When the complex formed by P at the C position and Be at the Si position (P(C)–Be(Si)) in 4H-SiC (4H polytype, charge 0, spin 1/2, on the hexagonal site of Si and the quasi-cubic site of C, about C1 symmetry, nucleus: P with 1 Be at 2.12 Å and 3 Si at 2.16 to 2.17 Å, part of the defect and with the most spin) is calculated with PBEsol on HSE06 geometries (remark: the isotropic part lacks core polarization; in a test radical the isotropic part was over 25% off the all-electron value), the A_iso(³¹P) is 305 MHz and the dipolar ³¹P hyperfine coupling T (A∥ = A_iso + 2T) is 79.7 MHz.
We ran r2SCAN on HSE06 geometries on the complex formed by an In vacancy and a P antisite on the In site (V(In)–P(In)) in zincblende InP (charge 0, spin 1/2, about Cs symmetry, nucleus: P with 3 In at 2.51 to 2.53 Å, 3.92 Å from the atom with the most spin, mean of 2 alike) (remark: a lower, rearranged state exists; the isotropic part lacks core polarization) and found that its A_iso(³¹P) is 92.3 MHz and its dipolar ³¹P hyperfine coupling T (A∥ = A_iso + 2T) is 8.23 MHz.
We ran DD-PBE0 on HSE06 geometries on the complex formed by Y at the Hf position and P at the Si position (Y(Hf)–P(Si)) in Hf1 O4 Si1 [I4₁/amd, no. 141] (charge +1, spin 1/2, about Cs symmetry, nucleus: P with 4 O at 1.53 to 1.54 Å, part of the defect, 5.28 Å from the atom with the most spin) (remark: the isotropic part lacks core polarization) and found that its A_iso(³¹P) is -0.03 MHz and its dipolar ³¹P hyperfine coupling T (A∥ = A_iso + 2T) is 0.16 MHz.
When N on P's site next to interstitial H in zinc-blende GaP [F-43m] (charge 0, spin 1/2, about C3v symmetry, nucleus: P with 4 Ga at 2.35 to 2.36 Å, 5.81 Å from the atom with the most spin, mean of 3 alike) is calculated with PBEsol on HSE06 geometries (remark: the isotropic part lacks core polarization; in a test radical the isotropic part was over 25% off the all-electron value), the A_iso(³¹P) is 64.4 MHz and the dipolar ³¹P hyperfine coupling T (A∥ = A_iso + 2T) is 6.13 MHz.